DFT results

IrCl(CO)3* + H* -> Ir(CO)3* + HCl* on Al/Ir-terminated IrAl(110), H precoverage 7.8 per nm², cell cross-section 1.02 nm^2 / harmonic transition-state theory on optB88-vdW//rev-vdW-DF2 (remark: the same calculation in rev-vdW-DF2 missed its lab check on clean surfaces' barriers; a bond is so stretched that an adsorbate may be little more than its pieces; an adsorbed state may be short-lived; the layer rearranges into a higher form than its reference, and a lower one may exist; may be too fast, as any rise to the separated fragments isn't counted) / base-10 logarithm of the per-site forward rate constant in s⁻¹ at 200 °C and unit coverages: 0.4 / base-10 logarithm of the per-site forward rate constant in s⁻¹ at 300 °C and unit coverages: 2.5 / base-10 logarithm of the per-site forward rate constant in s⁻¹ at 400 °C and unit coverages: 4.0
cubic AlAs (space group F-43m), tensile axis ∥ [221], all other σij = 0 / r2SCAN / tensile modulus at low strain: 129 GPa
subsurface interstitial H under the Si/Ti-terminated C54-TiSi2(131) surface, axes a < b < c, 1.4 H atoms/nm², most stable site up to 2.15 Å deep / BEEF-vdW on rescaled rev-vdW-DF2 geometries (remark: the same calculation in rev-vdW-DF2 missed its lab check on pure metals) / absorption energy of H relative to ½ H2(g) (negative = exothermic): 0.63 eV / energy with respect to surface-adsorbed H: 0.77 eV
amorphous phase of CaMgSi2O6, reaction Ca-O + H2 → Ca-H + H-O of one molecule with one Ca-O bond, at one 2.24 Å bond picked for a low transition state, with the attacked Ca bonded to 5 O, and the leaving O to 1 Si, 1 Mg and 1 Ca at angles of 99° and 107° to the bond, with the molecule beside it, before it reacts / r²SCAN+rVV10 (remark: a learned potential made the glass; other bonds change too) / Bader charge on the attacked Ca atom: 1.61 e / Bader charge of the leaving oxygen: -1.60 e / Bader charge on the attacking H atom of the molecule: -0.07 e / Bader charge on the transferred H atom: 0.05 e